Calculated properties

Mo2Ru2CN (Imm2) by DFT (LDA) (remark: doubtful: it includes the strain energy of another functional's geometry) => heat of formation 0.00 eV per atom
ZrRuZn (P-62m) by DFT-PBEsol => heat of formation -0.36 eV per atom